With PBEsol (partly with r2SCAN force constants) + T-matrix and Boltzmann transport, we obtain for the fluorine interstitial in 3C-silicon carbide (F-43m, no. 216) (charge +1, no free-carrier scattering, 1e20 defects/cm³) (remark: the same calculation in r2SCAN missed its lab check on dopants that give free carriers; the defect's scattering is probably a little low; from a small supercell, whose images affect the defect strongly; rough, as an atom is too loosely held to be harmonic) a mean inverse phonon lifetime at 2 THz from defect-induced force-constant changes alone of 0.039 ns⁻¹, a mean inverse phonon lifetime at 3 THz from defect-induced force-constant changes alone of 0.27 ns⁻¹, a mean inverse phonon lifetime at 4 THz from defect-induced force-constant changes alone of 1.4 ns⁻¹, a mean inverse phonon lifetime at 6 THz from defect-induced force-constant changes alone of 60 ns⁻¹, a mean inverse phonon lifetime at 8 THz from defect-induced force-constant changes alone of 89 ns⁻¹ and a mean inverse phonon lifetime at 12 THz from defect-induced force-constant changes alone of 45 ns⁻¹.
Calculations on a substitutional cadmium impurity in Ge (germanium) (charge -2, no free-carrier scattering, 1e20 defects/cm³) with r2SCAN + T-matrix and Boltzmann transport (remark: this method missed its lab check on dopants that give free carriers) yield a mean inverse phonon lifetime at 0.5 THz from defect-induced force-constant changes alone of 0.050 ns⁻¹, a mean inverse phonon lifetime at 1 THz from defect-induced force-constant changes alone of 0.98 ns⁻¹, a mean inverse phonon lifetime at 1.5 THz from defect-induced force-constant changes alone of 12 ns⁻¹, a mean inverse phonon lifetime at 2 THz from defect-induced force-constant changes alone of 130 ns⁻¹, a mean inverse phonon lifetime at 3 THz from defect-induced force-constant changes alone of 56 ns⁻¹ and a mean inverse phonon lifetime at 4 THz from defect-induced force-constant changes alone of 8.1 ns⁻¹.
With PBEsol (partly with r2SCAN force constants) + T-matrix and Boltzmann transport, we obtain for a substitutional iodine impurity in C (carbon) (Fd-3m, no. 227) (charge +1, no free-carrier scattering, 1e20 defects/cm³) (remark: the same calculation in r2SCAN missed its lab check on dopants that give free carriers; from a small supercell, whose images affect the defect strongly; the force constants are rough) a mean inverse phonon lifetime at 4 THz from defect-induced force-constant changes alone of 2.3 ns⁻¹, a mean inverse phonon lifetime at 6 THz from defect-induced force-constant changes alone of 17 ns⁻¹, a mean inverse phonon lifetime at 8 THz from defect-induced force-constant changes alone of 100 ns⁻¹, a mean inverse phonon lifetime at 12 THz from defect-induced force-constant changes alone of 210 ns⁻¹, a mean inverse phonon lifetime at 16 THz from defect-induced force-constant changes alone of 170 ns⁻¹ and a mean inverse phonon lifetime at 24 THz from defect-induced force-constant changes alone of 140 ns⁻¹.
Calculations on Sb on Ga's site in ZnInGaO4 (R3m) (ordered model, neutral, 1e20 defects/cm³) with PBEsol (partly with r2SCAN force constants) + T-matrix and Boltzmann transport (remark: the same calculation in r2SCAN missed its lab check; the real, disordered material conducts heat much less well) yield a mean inverse phonon lifetime at 0.5 THz from defect-induced force-constant changes alone of 0.088 ns⁻¹, a mean inverse phonon lifetime at 1 THz from defect-induced force-constant changes alone of 2.3 ns⁻¹, a mean inverse phonon lifetime at 1.5 THz from defect-induced force-constant changes alone of 57 ns⁻¹, a mean inverse phonon lifetime at 2 THz from defect-induced force-constant changes alone of 110 ns⁻¹, a mean inverse phonon lifetime at 3 THz from defect-induced force-constant changes alone of 57 ns⁻¹ and a mean inverse phonon lifetime at 4 THz from defect-induced force-constant changes alone of 35 ns⁻¹.
With PBEsol (partly with r2SCAN force constants) + T-matrix and Boltzmann transport, we obtain for lanthanum on the indium site in InP (indium(III) phosphide) (neutral, 1e20 defects/cm³) (remark: the same calculation in r2SCAN missed its lab check; from a small supercell, whose images affect the defect strongly) a mean inverse phonon lifetime at 0.5 THz from defect-induced force-constant changes alone of 0.55 ns⁻¹, a mean inverse phonon lifetime at 1 THz from defect-induced force-constant changes alone of 67 ns⁻¹, a mean inverse phonon lifetime at 1.5 THz from defect-induced force-constant changes alone of 88 ns⁻¹, a mean inverse phonon lifetime at 2 THz from defect-induced force-constant changes alone of 48 ns⁻¹ and a mean inverse phonon lifetime at 3 THz from defect-induced force-constant changes alone of 2.3 ns⁻¹.
Calculations on the copper interstitial in cubic boron arsenide (charge +1, no free-carrier scattering, 1e20 defects/cm³) with PBEsol (partly with r2SCAN force constants) + T-matrix and Boltzmann transport (remark: the same calculation in r2SCAN missed its lab check on dopants that give free carriers) yield a mean inverse phonon lifetime at 1.5 THz from defect-induced force-constant changes alone of 0.10 ns⁻¹, a mean inverse phonon lifetime at 2 THz from defect-induced force-constant changes alone of 0.38 ns⁻¹, a mean inverse phonon lifetime at 3 THz from defect-induced force-constant changes alone of 3.0 ns⁻¹, a mean inverse phonon lifetime at 4 THz from defect-induced force-constant changes alone of 23 ns⁻¹, a mean inverse phonon lifetime at 6 THz from defect-induced force-constant changes alone of 43 ns⁻¹ and a mean inverse phonon lifetime at 8 THz from defect-induced force-constant changes alone of 59 ns⁻¹.
With HSE06 (partly with r2SCAN force constants) + T-matrix and Boltzmann transport, we obtain for fluorine on the nitrogen site in cubic boron nitride (neutral, 1e20 defects/cm³) (remark: the same calculation in r2SCAN missed its lab check; from a small supercell, whose images affect the defect strongly; rough, as a distortion around the defect is nearly unstable) a mean inverse phonon lifetime at 3 THz from defect-induced force-constant changes alone of 1.9 ns⁻¹, a mean inverse phonon lifetime at 4 THz from defect-induced force-constant changes alone of 13 ns⁻¹, a mean inverse phonon lifetime at 6 THz from defect-induced force-constant changes alone of 270 ns⁻¹, a mean inverse phonon lifetime at 8 THz from defect-induced force-constant changes alone of 85 ns⁻¹, a mean inverse phonon lifetime at 12 THz from defect-induced force-constant changes alone of 75 ns⁻¹ and a mean inverse phonon lifetime at 16 THz from defect-induced force-constant changes alone of 140 ns⁻¹.
Calculations on the hydrogen interstitial in β-gallia (C2/m, no. 12) (charge +1, no free-carrier scattering, 1e20 defects/cm³) with HSE06 (partly with r2SCAN force constants) + T-matrix and Boltzmann transport (remark: the same calculation in r2SCAN missed its lab check on dopants that give free carriers; the defect's scattering is probably a little low) yield a mean inverse phonon lifetime at 1.5 THz from defect-induced force-constant changes alone of 0.33 ns⁻¹, a mean inverse phonon lifetime at 2 THz from defect-induced force-constant changes alone of 1.4 ns⁻¹, a mean inverse phonon lifetime at 3 THz from defect-induced force-constant changes alone of 5.9 ns⁻¹, a mean inverse phonon lifetime at 4 THz from defect-induced force-constant changes alone of 38 ns⁻¹ and a mean inverse phonon lifetime at 6 THz from defect-induced force-constant changes alone of 44 ns⁻¹.